Relaxed structures from a DFT study of these cases:
- an N vacancy with added 2 H near the interface of Al2SiO5 on GaN(0001)
- an N vacancy near the interface of Al2SiO5 on GaN(0001)

They can include metastable forms and reference structures, such as a clean host or a free molecule. Learned potentials proposed many of the starting structures, and made any amorphous part.

A periodic cell (Al30Ga75H6N74O76Si15, charge -3), relaxed in r2SCAN:
276
Lattice="11.4785 0 0 -0.4415 11.47 0 0.5053 -0.5656 23.5528" pbc="T T T"
N 3.594 0.921 0.006
N 0.473 1.659 0.039
N 10.288 7.842 0.04
N 7.245 8.605 0.024
N 1.005 10.132 0.015
N 2.701 3.963 0.067
N 8.083 5.55 0.055
N 9.389 10.867 0.053
Ga 8.463 0.719 0.498
Ga 5.392 1.493 0.487
Ga 7.577 3.732 0.548
Ga 3.646 7.531 0.546
Ga 10.693 3 0.644
Ga 4.514 4.518 0.572
Ga 1.422 5.294 0.626
Ga 9.882 6.002 0.608
Ga 6.706 6.825 0.622
Ga 0.59 8.328 0.647
Ga 5.856 9.835 0.563
Ga 2.828 10.552 0.588
Ga 2.251 2.187 0.678
Ga 8.943 9.079 0.716
Ga -0.325 11.373 0.706
N 8.483 0.681 2.469
N 5.404 1.442 2.46
N 7.603 3.739 2.504
N 4.519 4.498 2.531
N 3.624 7.554 2.525
N 5.855 9.872 2.518
N 2.766 10.61 2.54
N 2.297 2.189 2.597
N 10.693 2.98 2.578
N 1.43 5.295 2.566
N 9.833 6.035 2.558
N 6.73 6.805 2.571
N 0.57 8.328 2.574
N 8.956 9.092 2.627
N -0.337 11.368 2.615
Ga 6.726 0.18 3.162
Ga 3.652 0.918 3.189
Ga 0.527 1.693 3.237
Ga 8.914 2.462 3.175
Ga 5.838 3.224 3.159
Ga 2.758 3.999 3.185
Ga 11.149 4.763 3.219
Ga 8.054 5.52 3.188
Ga 4.955 6.283 3.182
Ga 1.891 7.058 3.237
Ga 10.284 7.81 3.237
Ga 7.165 8.587 3.213
Ga 4.089 9.334 3.184
Ga 1.014 10.109 3.239
Ga 9.362 10.89 3.228
N 6.737 0.166 5.118
N 3.636 0.925 5.14
N 8.927 2.457 5.126
N 5.84 3.224 5.11
N 2.752 3.998 5.13
N 8.059 5.513 5.142
N 4.957 6.277 5.136
N 4.084 9.341 5.142
N 0.528 1.686 5.17
N 11.152 4.754 5.159
N 1.881 7.057 5.178
N 10.285 7.819 5.179
N 7.174 8.579 5.16
N 1.004 10.115 5.183
N 9.383 10.877 5.167
Ga 11.589 -0.097 5.846
Ga 8.5 0.677 5.793
Ga 5.407 1.442 5.759
Ga 2.299 2.216 5.766
Ga 10.689 2.971 5.792
Ga 7.598 3.725 5.777
Ga 4.516 4.493 5.785
Ga 1.44 5.268 5.806
Ga 9.826 6.031 5.793
Ga 6.719 6.787 5.78
Ga 3.655 7.56 5.811
Ga 0.572 8.339 5.846
Ga 8.942 9.091 5.809
Ga 5.843 9.852 5.797
Ga 2.771 10.612 5.832
N 8.524 0.671 7.736
N 5.405 1.434 7.693
N 2.264 2.23 7.696
N 10.689 2.978 7.738
N 7.589 3.713 7.73
N 4.502 4.478 7.738
N 9.833 6.034 7.737
N 6.711 6.776 7.727
N 5.846 9.842 7.744
N 11.592 -0.101 7.807
N 1.437 5.275 7.754
N 3.659 7.552 7.754
N 0.59 8.358 7.794
N 8.953 9.085 7.761
N 2.777 10.622 7.806
Ga 6.741 0.172 8.345
Ga 3.628 0.972 8.329
Ga 8.052 5.508 8.322
Ga 0.523 1.701 8.404
Ga 8.933 2.459 8.377
Ga 5.812 3.195 8.402
Ga 2.74 3.981 8.405
Ga 11.154 4.752 8.372
Ga 4.948 6.249 8.411
Ga 1.905 7.053 8.41
Ga 10.3 7.821 8.387
Ga 7.179 8.557 8.367
Ga 4.091 9.319 8.469
Ga 1.028 10.142 8.53
Ga 9.381 10.859 8.452
H 3.441 1.479 9.865
N 6.839 0.138 10.243
N 8.922 2.477 10.336
N 5.766 3.097 10.343
N 11.158 4.75 10.33
N 8.067 5.489 10.251
N 1.923 7.035 10.347
N 10.352 7.795 10.327
N 7.215 8.501 10.309
N 0.423 1.717 10.367
N 2.712 3.985 10.379
N 4.954 6.173 10.366
N 4.16 9.199 10.409
N 9.382 10.834 10.441
N 1.076 10.171 10.516
Ga 7.531 3.725 10.848
Ga 9.821 6.031 10.856
Ga 6.719 6.728 10.882
Ga 5.931 9.824 10.874
Ga 8.495 0.689 10.964
Ga 5.318 1.121 11.023
Ga 2.184 2.208 10.994
Ga 10.642 3.013 10.992
Ga 4.502 4.404 11.031
Ga 1.429 5.291 10.972
Ga 0.647 8.347 10.955
Ga 8.966 8.998 11.02
Ga 11.577 -0.076 11.075
Ga 3.68 7.463 11.133
Ga 3.142 10.674 11.305
H 2.656 0.706 11.508
H 9.021 8.644 12.511
O 6.034 10.359 12.589
O 7.563 3.83 12.706
O 9.765 5.715 12.722
O 6.812 6.402 12.687
O 8.352 1.091 12.844
O 0.971 8.138 12.799
O 5.45 1.821 12.862
O 2.118 2.457 12.91
O 10.972 3.18 12.93
O 4.203 4.161 12.931
O 1.157 5.456 12.879
O 3.591 6.984 12.914
O 11.108 0.409 12.954
O 3.372 10.01 13.062
Al 7.094 2.26 13.404
Al 11.107 4.856 13.484
Al 8.16 5.429 13.493
Al 0.566 1.869 13.572
Al 3.826 2.267 13.586
Al 2.13 6.67 13.775
Al 9.509 0.199 13.887
O 8.129 10.108 14.031
Si 6.434 10.09 14.087
Si 0.538 8.802 14.208
Al 6.316 7.043 14.279
Si 4.259 4.769 14.447
Si 2.861 10.694 14.392
O 3.39 0.81 14.458
O 10.48 8.831 14.513
O 1.28 10.204 14.491
O 8.09 7.04 14.631
O 5.932 8.659 14.624
Al 8.804 8.632 14.841
O 8.703 4.505 14.895
O 5.532 5.607 14.888
O 7.141 2.39 15.086
O 2.93 5.513 15.116
O 1.157 7.538 15.122
O 6.44 -0.281 15.161
O 4.054 3.243 15.151
O 0.708 1.792 15.26
O 11.17 5.25 15.277
O 9.713 0.721 15.494
O 3.524 10.3 15.903
Si 9.734 4.765 16.025
Al 0.085 6.756 16.444
O 8.617 9.224 16.427
Al 5.578 -0.354 16.649
Al 1.027 0.796 16.559
Si 6.646 2.438 16.56
O 5.263 1.54 16.821
Al 3.577 2.459 16.773
O 10.08 3.357 16.823
O 0.745 10.57 16.919
Al 9.461 1.396 17.01
O 1.8 3.529 16.976
Al 2.785 5.082 16.96
O 9.682 6.116 16.965
O 6.601 3.893 17.208
O 2.664 0.994 17.266
O 1.454 6.19 17.435
O 11.151 8.136 17.447
Al 2.636 10.661 17.432
O 7.731 1.588 17.515
Al 11.711 3.228 17.637
O 3.881 6.634 17.689
O 6.704 6.788 17.717
O 4.009 3.924 17.768
Si 8.124 9.706 17.829
O 6.509 10.135 17.751
O 11.297 1.385 17.88
Si 0.372 9.417 18.012
O 9.338 -0.278 18.24
Al 8.421 6.738 18.226
O 2.011 9.069 18.238
O 4.193 10.848 18.248
Si 5.317 6.914 18.512
Al 2.401 7.334 18.46
Al 5.572 4.098 18.59
O 8.417 8.448 18.824
O 11.303 4.106 19.082
Al 10.724 0.163 19.246
Al 5.434 10.082 19.218
O 11.201 10.194 19.232
O 8.813 5.298 19.261
O 4.963 8.321 19.255
Al 7.538 1.73 19.371
O 9.167 2.532 19.36
O 5.389 5.601 19.538
O 6.2 2.822 19.62
Si 9.762 4.071 19.614
O 7.074 0.088 19.953
O 2.061 6.953 20.059
O 10.679 0.904 20.895
O 5.353 10.022 21.073
O 10.132 3.782 21.239
O 1.742 -0.381 21.271
O 7.688 1.997 21.306
O 1.421 2.561 21.279
O 2.329 4.723 21.293
O 9.389 7.32 21.269
O 6.363 7.501 21.321
O 2.94 9.05 21.332
O 8.04 9.86 21.31
O 4.613 2.621 21.387
O 0.232 5.995 21.429
O 0.251 8.626 21.427
Si 6.247 2.939 21.505
O 6.708 4.482 21.472
Al 5.685 5.879 21.507
Si 2.448 6.347 21.494
O 4.069 6.681 21.476
Al 4.615 8.441 21.532
Si 6.756 10.809 21.468
Al 9.447 2.13 21.555
Al 0.459 4.226 21.57
Al 0.836 0.985 21.744
Al 7.934 8.148 21.685
Al 3.052 3.2 21.781
Si 10.872 7.304 21.839
Si 1.528 9.584 21.8
H 4.052 0.353 22.537
H 8.547 4.999 22.588
H 9.898 10.226 22.586
N 7.184 -0.335 23.228
N 2.318 6.521 23.341
N 9.473 1.931 23.426
N 6.32 2.692 23.388
N 11.698 4.163 23.493
N 5.483 5.718 23.507
N 4.637 8.73 23.478

A periodic cell (Al30Ga75H6N74O76Si15, charge -2, net moment 1 μB), relaxed in r2SCAN:
276
Lattice="11.4785 0 0 -0.4415 11.47 0 0.5053 -0.5656 23.5528" pbc="T T T"
N 3.613 0.93 0.012
N 0.493 1.666 0.042
N 10.307 7.853 0.05
N 7.263 8.619 0.025
N 1.023 10.143 0.024
N 2.718 3.969 0.07
N 8.103 5.565 0.055
N 9.413 10.877 0.061
Ga 8.486 0.727 0.495
Ga 5.411 1.505 0.487
Ga 7.597 3.746 0.539
Ga 3.665 7.543 0.549
Ga 10.715 3.005 0.648
Ga 4.531 4.528 0.571
Ga 1.44 5.3 0.629
Ga 9.902 6.013 0.61
Ga 6.724 6.838 0.617
Ga 5.871 9.842 0.56
Ga 2.846 10.563 0.592
Ga 2.269 2.197 0.683
Ga 0.61 8.341 0.655
Ga 8.961 9.09 0.718
Ga -0.301 11.385 0.719
N 8.51 0.696 2.466
N 5.429 1.459 2.459
N 7.633 3.757 2.495
N 4.534 4.517 2.532
N 3.643 7.577 2.531
N 5.872 9.886 2.517
N 2.788 10.63 2.545
N 2.321 2.203 2.601
N 10.724 2.989 2.586
N 1.455 5.309 2.574
N 9.859 6.054 2.561
N 6.751 6.823 2.567
N 0.595 8.349 2.586
N 8.978 9.11 2.631
N -0.307 11.386 2.632
Ga 5.865 3.249 3.141
Ga 6.752 0.194 3.151
Ga 3.676 0.937 3.195
Ga 8.941 2.478 3.168
Ga 2.778 4.007 3.196
Ga 11.172 4.778 3.217
Ga 8.078 5.542 3.178
Ga 4.974 6.304 3.174
Ga 1.912 7.074 3.242
Ga 10.308 7.831 3.239
Ga 7.185 8.606 3.208
Ga 4.106 9.358 3.194
Ga 9.388 10.907 3.232
Ga 0.563 1.709 3.262
Ga 1.045 10.129 3.258
N 6.771 0.181 5.098
N 3.674 0.951 5.141
N 8.959 2.477 5.117
N 5.872 3.268 5.081
N 2.77 4.002 5.146
N 8.086 5.548 5.129
N 4.975 6.314 5.128
N 0.578 1.705 5.203
N 11.175 4.774 5.158
N 1.9 7.079 5.186
N 10.312 7.849 5.184
N 7.192 8.607 5.155
N 4.097 9.376 5.155
N 1.044 10.143 5.206
N 9.414 10.899 5.173
Ga 5.452 1.478 5.727
Ga 8.523 0.7 5.787
Ga 2.359 2.215 5.838
Ga 10.721 2.988 5.791
Ga 7.633 3.756 5.75
Ga 4.539 4.525 5.758
Ga 1.463 5.284 5.804
Ga 9.853 6.055 5.782
Ga 6.74 6.815 5.77
Ga 3.672 7.593 5.813
Ga 8.959 9.113 5.806
Ga 5.86 9.88 5.793
Ga 0.141 -0.08 5.86
Ga 0.599 8.368 5.856
Ga 2.806 10.667 5.883
N 5.507 1.505 7.618
N 8.554 0.694 7.73
N 10.721 2.993 7.735
N 7.647 3.769 7.694
N 4.52 4.527 7.703
N 9.864 6.062 7.724
N 6.727 6.812 7.719
N 5.85 9.873 7.744
N 11.615 -0.094 7.827
N 2.347 2.209 7.788
N 1.455 5.291 7.752
N 3.667 7.589 7.759
N 0.61 8.392 7.813
N 8.957 9.104 7.758
N 2.813 10.693 7.862
Ga 6.759 0.209 8.316
Ga 5.863 3.267 8.321
Ga 8.081 5.555 8.306
Ga 0.549 1.71 8.41
Ga 8.953 2.488 8.362
Ga 2.774 4 8.381
Ga 11.171 4.769 8.367
Ga 4.962 6.286 8.392
Ga 1.915 7.069 8.409
Ga 10.309 7.846 8.375
Ga 7.176 8.594 8.371
Ga 9.389 10.876 8.44
Ga 4.089 9.359 8.472
Ga 1.068 10.178 8.546
Ga 3.802 1.024 8.588
H 2.583 0.899 10.134
N 6.764 0.192 10.235
N 8.082 5.561 10.233
N 8.885 2.505 10.32
N 5.832 3.288 10.257
N 11.151 4.76 10.326
N 4.942 6.22 10.346
N 1.902 7.032 10.349
N 10.309 7.812 10.315
N 7.151 8.559 10.317
N 0.309 1.72 10.372
N 2.718 3.969 10.356
N 4.089 9.248 10.43
N 9.322 10.842 10.421
N 1.009 10.136 10.586
Ga 5.281 1.396 10.689
Ga 7.561 3.808 10.83
Ga 8.441 0.714 10.945
Ga 2.107 2.205 10.85
Ga 9.823 6.049 10.862
Ga 6.71 6.768 10.877
Ga 5.859 9.895 10.9
Ga 10.592 3.035 10.997
Ga 4.497 4.452 11.017
Ga 1.428 5.276 10.969
Ga 0.577 8.293 10.968
Ga 8.913 9.016 11.015
Ga 11.492 -0.074 11.069
Ga 3.665 7.459 11.126
Ga 2.844 10.364 11.433
H 3.845 0.359 11.559
H 9.024 8.647 12.499
O 5.953 10.373 12.623
O 5.45 1.821 12.663
O 2.183 2.106 12.716
O 7.57 3.826 12.687
O 9.77 5.682 12.719
O 6.811 6.385 12.668
O 8.341 1.079 12.824
O 0.925 8.108 12.801
O 11.069 0.35 12.938
O 11.039 3.148 12.916
O 4.137 4.103 12.882
O 1.165 5.418 12.876
O 3.581 6.916 12.884
O 3.295 9.741 13.151
Al 7.059 2.243 13.33
Al 0.587 1.774 13.504
Al 3.868 2.132 13.5
Al 11.112 4.824 13.491
Al 8.16 5.408 13.499
Al 2.134 6.636 13.781
Al 9.474 0.176 13.881
O 8.102 10.079 14.021
Si 6.405 10.059 14.097
Si 0.512 8.771 14.221
Al 6.285 6.991 14.265
O 3.519 0.675 14.398
Si 4.228 4.687 14.408
Si 2.856 10.577 14.43
O 10.455 8.757 14.537
O 1.234 10.191 14.508
O 8.063 6.995 14.634
O 5.918 8.613 14.609
O 5.512 5.525 14.829
Al 8.77 8.595 14.847
O 8.725 4.458 14.882
O 7.043 2.363 15.018
O 4.011 3.148 15.078
O 2.925 5.459 15.102
O 1.17 7.518 15.122
O 6.433 -0.329 15.194
O 0.815 1.736 15.179
O 11.175 5.239 15.274
O 9.739 0.729 15.471
O 3.505 10.223 15.946
Si 9.74 4.745 16.022
Al 0.081 6.744 16.444
O 8.583 9.214 16.422
Al 1.031 0.779 16.533
Si 6.64 2.419 16.523
Al 5.562 -0.374 16.674
Al 3.578 2.436 16.747
O 5.263 1.522 16.826
O 10.101 3.344 16.823
O 0.732 10.56 16.943
Al 9.474 1.383 16.999
O 1.795 3.507 16.977
Al 2.78 5.066 16.95
O 9.675 6.1 16.956
O 2.67 0.972 17.236
O 6.611 3.876 17.172
O 1.452 6.174 17.434
O 11.144 8.121 17.449
O 7.742 1.588 17.479
Al 2.621 10.641 17.46
Al 0.238 3.22 17.663
O 4.026 3.918 17.712
O 3.877 6.633 17.688
O 6.697 6.78 17.718
Si 8.115 9.699 17.832
O 6.5 10.131 17.771
O 11.306 1.375 17.861
Si 0.357 9.401 18.029
O 9.34 -0.281 18.227
Al 8.418 6.732 18.223
O 1.994 9.055 18.263
O 4.18 10.844 18.272
Si 5.311 6.909 18.516
Al 2.394 7.32 18.463
Al 5.584 4.096 18.557
O 8.417 8.441 18.825
O 11.311 4.106 19.099
Al 10.723 0.155 19.244
Al 5.428 10.077 19.233
O 11.181 10.175 19.248
O 8.817 5.298 19.263
O 4.963 8.313 19.273
Al 7.543 1.733 19.351
O 9.174 2.532 19.355
O 5.383 5.588 19.531
O 6.214 2.833 19.607
Si 9.765 4.072 19.621
O 7.082 0.098 19.956
O 2.071 6.948 20.068
O 10.69 0.907 20.891
O 5.369 10.026 21.084
O 10.137 3.782 21.245
O 1.756 -0.378 21.272
O 7.697 2.001 21.304
O 1.434 2.565 21.283
O 2.34 4.726 21.305
O 9.406 7.327 21.278
O 6.379 7.503 21.324
O 2.954 9.051 21.341
O 8.058 9.872 21.312
O 4.63 2.626 21.388
O 0.243 5.997 21.442
O 0.269 8.63 21.438
Si 6.263 2.947 21.497
O 6.725 4.488 21.472
Al 5.699 5.881 21.503
Si 2.462 6.35 21.503
O 4.083 6.682 21.485
Al 4.63 8.441 21.531
Si 6.772 10.817 21.469
Al 9.456 2.131 21.554
Al 0.47 4.229 21.572
Al 0.848 0.988 21.744
Al 7.95 8.157 21.681
Al 3.067 3.204 21.783
Si 10.888 7.311 21.847
Si 1.544 9.59 21.806
H 4.068 0.363 22.544
H 8.573 5.017 22.587
H 9.929 10.234 22.595
N 7.204 -0.327 23.234
N 9.492 1.938 23.428
N 6.339 2.703 23.39
N 2.335 6.528 23.354
N 11.714 4.17 23.501
N 5.501 5.728 23.511
N 4.653 8.74 23.482

A periodic cell (Al30Ga75H6N74O76Si15, charge -2, net moment 1 μB), relaxed in r2SCAN:
276
Lattice="11.4785 0 0 -0.4415 11.47 0 0.5053 -0.5656 23.5528" pbc="T T T"
N 3.591 0.924 0.01
N 0.47 1.662 0.042
N 10.281 7.845 0.047
N 7.242 8.608 0.025
N 0.997 10.135 0.021
N 2.698 3.964 0.073
N 8.079 5.554 0.061
N 9.383 10.872 0.059
Ga 8.461 0.726 0.5
Ga 5.388 1.497 0.489
Ga 7.576 3.735 0.548
Ga 3.641 7.532 0.537
Ga 10.69 3.001 0.648
Ga 4.511 4.519 0.576
Ga 1.419 5.293 0.63
Ga 9.879 6.004 0.61
Ga 6.702 6.83 0.62
Ga 0.585 8.329 0.645
Ga 5.852 9.836 0.556
Ga 2.822 10.555 0.582
Ga 2.246 2.19 0.68
Ga 8.938 9.084 0.718
Ga -0.332 11.38 0.707
N 8.477 0.691 2.475
N 5.401 1.449 2.462
N 7.605 3.744 2.507
N 4.513 4.503 2.538
N 3.617 7.557 2.518
N 5.853 9.882 2.512
N 2.758 10.615 2.537
N 2.293 2.193 2.599
N 10.694 2.98 2.587
N 1.429 5.295 2.574
N 9.83 6.039 2.561
N 6.727 6.816 2.571
N 0.562 8.328 2.571
N 8.95 9.104 2.631
N -0.347 11.382 2.618
Ga 6.72 0.188 3.163
Ga 3.648 0.925 3.183
Ga 8.915 2.468 3.182
Ga 5.839 3.233 3.155
Ga 2.755 3.997 3.192
Ga 11.145 4.766 3.219
Ga 8.049 5.53 3.183
Ga 4.951 6.291 3.173
Ga 1.886 7.063 3.23
Ga 10.275 7.817 3.232
Ga 7.158 8.6 3.211
Ga 4.088 9.336 3.162
Ga 0.997 10.113 3.218
Ga 9.354 10.902 3.234
Ga 0.532 1.699 3.252
N 6.727 0.182 5.119
N 3.636 0.925 5.132
N 8.934 2.465 5.137
N 5.844 3.242 5.105
N 2.75 3.991 5.144
N 8.051 5.533 5.136
N 4.954 6.296 5.126
N 4.087 9.34 5.112
N 0.549 1.694 5.194
N 11.148 4.757 5.16
N 1.872 7.064 5.171
N 10.265 7.83 5.175
N 7.158 8.605 5.16
N 0.969 10.115 5.152
N 9.37 10.898 5.178
Ga 11.582 -0.086 5.849
Ga 8.48 0.693 5.811
Ga 5.402 1.463 5.751
Ga 2.325 2.208 5.809
Ga 10.701 2.972 5.808
Ga 7.607 3.743 5.768
Ga 4.518 4.514 5.769
Ga 1.438 5.272 5.798
Ga 9.822 6.037 5.781
Ga 6.714 6.811 5.774
Ga 3.646 7.572 5.799
Ga 0.554 8.343 5.829
Ga 8.926 9.108 5.807
Ga 5.824 9.877 5.801
Ga 2.747 10.592 5.759
N 5.391 1.492 7.679
N 7.619 3.746 7.716
N 4.512 4.528 7.711
N 1.439 5.275 7.738
N 9.835 6.04 7.72
N 6.712 6.823 7.723
N 3.642 7.568 7.742
N 2.717 10.552 7.675
N 11.579 -0.085 7.818
N 8.482 0.696 7.763
N 2.341 2.203 7.776
N 10.727 2.967 7.76
N 0.556 8.351 7.776
N 8.925 9.113 7.759
N 5.805 9.892 7.76
Ga 3.66 0.862 8.31
Ga 8.053 5.549 8.314
Ga 6.681 0.233 8.378
Ga 0.583 1.7 8.446
Ga 8.952 2.482 8.384
Ga 5.831 3.268 8.358
Ga 2.769 4.015 8.408
Ga 11.16 4.762 8.367
Ga 4.949 6.295 8.395
Ga 1.885 7.06 8.394
Ga 10.264 7.831 8.364
Ga 7.144 8.613 8.379
Ga 4.037 9.342 8.444
Ga 9.352 10.89 8.445
Ga 1.003 10.128 8.487
H 3.787 0.284 9.761
N 8.078 5.586 10.24
N 6.572 0.332 10.303
N 8.987 2.503 10.344
N 5.866 3.366 10.288
N 11.164 4.765 10.322
N 4.963 6.297 10.342
N 1.878 7.083 10.328
N 10.271 7.819 10.298
N 7.131 8.632 10.326
N 0.672 1.708 10.412
N 2.751 4.132 10.352
N 4.058 9.26 10.409
N 9.298 10.912 10.426
N 0.958 10.127 10.505
Ga 7.632 3.819 10.848
Ga 9.826 6.048 10.858
Ga 6.723 6.823 10.886
Ga 0.536 8.311 10.941
Ga 5.797 9.955 10.908
Ga 8.367 0.752 10.962
Ga 5.148 1.656 10.952
Ga 2.572 2.278 10.986
Ga 10.77 2.988 10.977
Ga 4.52 4.559 11.038
Ga 1.423 5.333 10.967
Ga 8.907 9.062 11.01
Ga 11.526 -0.036 11.059
Ga 3.642 7.489 11.116
Ga 2.781 10.348 11.38
H 3.36 0.384 11.705
H 9.059 8.703 12.492
O 5.975 10.393 12.631
O 7.6 3.85 12.703
O 9.778 5.717 12.717
O 6.812 6.41 12.675
O 8.361 1.097 12.843
O 5.508 1.841 12.843
O 0.89 8.159 12.767
O 11.102 0.384 12.931
O 2.185 2.287 12.855
O 11.036 3.165 12.911
O 4.205 4.157 12.905
O 1.154 5.454 12.876
O 3.567 6.932 12.867
O 3.31 9.745 13.124
Al 7.134 2.282 13.407
Al 0.605 1.823 13.528
Al 11.109 4.841 13.487
Al 8.175 5.445 13.501
Al 3.871 2.167 13.571
Al 2.149 6.626 13.794
Al 9.508 0.184 13.876
O 8.119 10.095 14.023
Si 6.424 10.084 14.106
Si 0.515 8.788 14.203
Al 6.303 7.022 14.276
O 3.511 0.68 14.407
Si 4.264 4.718 14.434
Si 2.872 10.576 14.407
O 1.251 10.196 14.503
O 8.08 7.022 14.632
O 5.931 8.641 14.621
O 10.466 8.785 14.559
O 8.738 4.49 14.878
O 5.534 5.569 14.869
Al 8.783 8.619 14.857
O 7.153 2.382 15.091
O 4.047 3.184 15.119
O 2.942 5.476 15.111
O 1.172 7.525 15.096
O 6.456 -0.304 15.204
O 0.767 1.758 15.214
O 11.183 5.245 15.278
O 9.74 0.711 15.48
O 3.521 10.227 15.934
Si 9.747 4.755 16.029
Al 0.088 6.756 16.43
O 8.577 9.215 16.434
Al 1.032 0.785 16.542
Si 6.66 2.428 16.566
Al 5.569 -0.371 16.672
O 5.276 1.532 16.833
Al 3.589 2.446 16.772
O 10.092 3.35 16.831
O 0.741 10.566 16.937
Al 9.471 1.371 17
O 1.798 3.516 16.989
Al 2.783 5.071 16.961
O 9.678 6.108 16.963
O 2.675 0.979 17.237
O 6.615 3.886 17.209
O 1.455 6.187 17.424
O 11.149 8.129 17.439
Al 2.627 10.643 17.442
O 7.75 1.586 17.523
Al 11.713 3.222 17.662
O 4.022 3.922 17.744
O 3.879 6.632 17.693
O 6.697 6.787 17.73
Si 8.113 9.698 17.844
O 6.499 10.128 17.78
O 11.3 1.376 17.874
Si 0.364 9.407 18.021
O 9.34 -0.286 18.238
Al 8.42 6.734 18.227
O 2.001 9.059 18.254
O 4.18 10.849 18.267
Si 5.309 6.912 18.524
Al 2.396 7.326 18.46
Al 5.579 4.098 18.585
O 8.419 8.441 18.837
O 11.306 4.101 19.106
Al 10.724 0.153 19.248
Al 5.42 10.079 19.236
O 11.189 10.177 19.244
O 8.813 5.299 19.267
O 4.95 8.315 19.279
Al 7.537 1.728 19.377
O 9.165 2.533 19.398
O 5.379 5.594 19.544
O 6.201 2.823 19.625
Si 9.761 4.076 19.631
O 7.073 0.09 19.967
O 2.059 6.946 20.06
O 10.678 0.902 20.897
O 5.349 10.024 21.088
O 1.741 -0.379 21.276
O 7.678 1.991 21.322
O 1.42 2.561 21.286
O 10.13 3.793 21.258
O 2.327 4.72 21.301
O 9.387 7.31 21.277
O 6.359 7.497 21.327
O 2.933 9.045 21.341
O 8.039 9.86 21.321
O 4.612 2.617 21.396
O 0.246 6.001 21.447
O 0.244 8.629 21.435
Al 9.442 2.135 21.547
Si 6.245 2.939 21.508
O 6.706 4.481 21.481
Al 5.679 5.875 21.506
Si 2.437 6.345 21.498
O 4.061 6.677 21.488
Al 4.611 8.435 21.526
Si 6.755 10.808 21.476
Al 0.459 4.226 21.574
Al 0.832 0.985 21.745
Al 7.932 8.144 21.681
Al 3.051 3.199 21.785
Si 10.869 7.306 21.846
Si 1.522 9.585 21.803
H 4.049 0.36 22.542
H 8.545 5.002 22.594
H 9.889 10.23 22.593
N 7.182 -0.335 23.239
N 9.471 1.933 23.427
N 6.318 2.695 23.399
N 2.314 6.52 23.351
N 11.695 4.165 23.503
N 5.48 5.718 23.513
N 4.633 8.733 23.48
